## Sr2GdCu3O7 (strontium gadolinium copper oxide) (space group Pmmm, no. 47)
r2SCAN+U (on a learned potential's structures, which DFT didn't relax again where its forces were small, with any size correction from that potential's own relaxations) results
remark: here with no correction for the supercell's size
3D O vacancy migration barrier: 1.11 eV